Simulation summary

Hf$_3$Te$_2$Se in R32 / HISS / average volume per atom 21.8 Å3/atom
BaCrF$_6$ in R$\bar{3}$m, biaxial ε$_∥$ = +0.5%, (0001) plane / MVS / magnetic moment 0.25 μB per atom